{"formula": "OH-functionalized amorphous SiO2 at 4.1 OH/nm²", "case": "etch step (*O)3Si(OH) + H2O(g) + NH3(g) → (*O)2Si(OH)2 + *OH + NH3(g) (H2O breaking the Si-O back bond, with NH3 as the proton's relay), at the Si atom initially coordinated to four O atoms at 1.59, 1.62, 1.64 and 1.65 Å, breaking the 1.62 Å bond, 1.45 nm² supercell", "xc": "HSE06-D3(BJ)//r2SCAN+rVV10", "remark": "r2SCAN+rVV10 missed its lab check on barriers; one patch of a glass that a learned potential made; one site of one small amorphous model; the saddle covers only part of the step; the surface is metastable, as it has a lower form", "activation energy Ea with respect to the adsorbed reactant state [eV]": 1.14, "transition state energy ETS referenced to the free reactants [eV]": -0.43, "E(TS) − E(adsorbed products) [eV]": 0.16}
{"formula": "Cu", "sg": "Fm-3m, cubic", "case": "freestanding 1.07 nm (100) film, slab of 6 atomic layers, ordered H adlayer (7.8 atoms/nm²) on the top surface, 300 K, transport along [001]", "xc": "PBEsol on rescaled r2SCAN geometries", "remark": "not checked against measurements", "width-normalized ballistic conductance at ΔEF = -0.2 eV [G₀/nm]": 9.02, "width-normalized ballistic conductance at ΔEF = -0.1 eV [G₀/nm]": 9.08, "width-normalized ballistic conductance at ΔEF = +0.1 eV [G₀/nm]": 10.9, "width-normalized ballistic conductance at ΔEF = +0.2 eV [G₀/nm]": 10.8}
{"formula": "IrCp adsorbed on Ir(211)", "xc": "rev-vdW-DF2", "net adsorbate charge (Bader partitioning of the electron density) [e]": -0.04, "work function shift on adsorption at 1 adsorbate per 1.09 nm² [eV]": -0.99, "highest harmonic vibrational frequency of the adsorbate [cm-1]": 3104}
{"formula": "oxidative addition RhCl(CO)(g) + NH3(g) → RhH(NH2)Cl(CO)(g)", "xc": "ωB97X-D3(BJ)", "singlet TS entropy relative to isolated reactants (T = 298 K, p = 1 bar) [J/(mol K)]": -138.9, "change in zero-point energy on going from the free reactants to the singlet transition state [kJ mol⁻¹]": -1.3}
{"formula": "gaseous BF(OH2)⁻", "case": "doublet, in loosely held pieces, anion of: aquafluoroboron", "xc": "ωB97X-D3(BJ)", "ZPVE [eV]": 0.542, "lowest harmonic wavenumber ν̃_min [cm-1]": 69, "highest harmonic frequency [cm-1]": 4260}
{"formula": "Cu_i in amorphous Zr2Al2O7", "case": "q = +1 e, averaged over the simulation cells", "xc": "r²SCAN", "remark": "not checked against measurements; a learned potential made the glass", "effective migration barrier over 10 Å, measured from the lowest site [eV]": 1.49}
{"formula": "gas-phase dissociative electron attachment e⁻ + W(NtBu)2 → W(NtBu)⁻ + NtBu", "xc": "ωB97M-V//ωB97X-D3(BJ)", "remark": "not checked against measurements; spin-contaminated", "thermochemical onset at 0 K [eV]": 4.62}
{"formula": "amorphous In-Ga-Zn oxide (In:Ga:Zn = 4:1:1)", "case": "O atom (bonded to 2 In and 1 Ga; 3.44 Å from the defect) at an O vacancy holding one H (charge -1; as H on metal; the missing O was bonded to 1 In and 2 Ga; nearest metals Zn at 1.7 Å, In at 1.8 Å, In at 2.3 Å, In at 2.4 Å and Ga at 3.5 Å)", "xc": "r²SCAN", "remark": "not checked against measurements; a learned potential made the glass; metals trap two of the electrons, and in HSE06 such forms are almost never as stable as charge +1; without the cell's charged background, about 0.2 eV higher per unit of positive charge; with the core hole its sign may differ", "O 1s binding energy shift in the initial-state approximation, relative to the O mean in the pristine film [eV]": 0.20, "initial-state O 1s core-level binding energy shift relative to the same atom in the defect-free structure [eV]": -0.21}
{"formula": "monoclinic HfO2", "sg": "P2_1/c, monoclinic", "case": "substitutional Tc impurity at the Hf site, total spin moment of 2 μB in the +1 charge state and 3 μB in the 0 charge state", "xc": "HISS", "remark": "the host also self-traps holes; such values missed their lab check", "0 K emission peak width (FWHM) for capture of a VBM hole by the 0 charge state [eV]": 0.48}
{"formula": "the reaction WO2Cl* → WOCl* + O* on W(110)", "xc": "RPBE//rev-vdW-DF2", "remark": "this method puts whole depositions too far uphill", "reaction energy for separately adsorbed reactants and products [eV]": -0.78}
{"formula": "BN", "sg": "F-43m", "case": "interstitial Na, charge +1, no free-carrier scattering", "xc": "HSE06 (partly with r2SCAN force constants) + T-matrix and Boltzmann transport", "remark": "the same calculation in r2SCAN missed its lab check on dopants that give free carriers; the defect's scattering is probably a little low", "critical defect density nc for a 10% loss of lattice thermal conductivity (LTC) at room temperature [cm^-3]": 3.2e+18, "critical defect density nc for a 50% loss of lattice thermal conductivity (LTC) at room temperature [cm^-3]": 4.8e+19}
{"formula": "isolated neutral Sc–Tl diatomic system", "case": "lowest state found, E(AB) − E(A) − E(B)", "xc": "scalar-relativistic Hartree-Fock", "remark": "not checked against measurements; lacks spin-orbit coupling, which matters here", "E_int at R = 1.6 Å [eV]": 20.80, "E_int at R = 1.8 Å [eV]": 10.59, "E_int at R = 2 Å [eV]": 5.353, "E_int at R = 2.2 Å [eV]": 2.505, "E_int at R = 2.4 Å [eV]": 1.118, "E_int at R = 2.6 Å [eV]": 0.416}
{"formula": "θ-Al2O3", "sg": "C2/m, monoclinic", "case": "oxygen–aluminum divacancy, charge +1, spin 1, on the Al site with 4 O at a mean 1.77 Å and the O site with 3 Al at a mean 1.83 Å, about C1 symmetry, nucleus: Al with 6 O at 1.82 to 1.95 Å, part of the defect, 3.57 Å from the atom with the most spin", "xc": "DD-PBE0 on HSE06 geometries", "aluminum-27 nuclear quadrupole coupling eQV_zz/h [MHz]": 5.98, "net spin within the atom's Voronoi cell [electrons]": -0.011}
{"formula": "Al3Ni2", "sg": "P-3m1, trigonal", "case": "(10-12) face, outer planes as cut: AlNi/Al/AlNi/AlNi at depths of 0.0/0.7/1.5/2.0 Å, axes: 4.0 × 4.0 × 4.9 Å", "xc": "RPBE//rev-vdW-DF2", "remark": "not checked against measurements", "WF [eV]": 3.52}
{"formula": "bimolecular gas-phase exchange Ti(CH3)Cl3 + AlH3 → TiH(CH3)Cl2 + AlH2Cl", "xc": "CCSD(T)//ωB97X-D3(BJ)", "remark": "not checked against measurements", "molar reaction enthalpy ΔrH at T = 298 K [kJ mol⁻¹]": 31.4}
{"formula": "Si", "sg": "Fd-3m, cubic", "case": "decohesion at a (111) layer of interstitial hydrogen atoms, H coverage 1.95 atoms nm⁻² or 1 per 4 primitive 1×1 cells, no net cell charge, cleavage through a 2.36 Å interlayer gap", "xc": "r²SCAN", "remark": "may be of another magnetic state", "cohesive stress at a rigid separation of 0.25 Å [GPa]": 14.3, "cohesive stress at a rigid separation of 0.45 Å [GPa]": 17.2, "cohesive stress at a rigid separation of 0.55 Å [GPa]": 17.5, "cohesive stress at a rigid separation of 0.65 Å [GPa]": 17.3, "cohesive stress at a rigid separation of 0.9 Å [GPa]": 15.6, "cohesive stress at a rigid separation of 1.4 Å [GPa]": 10.7}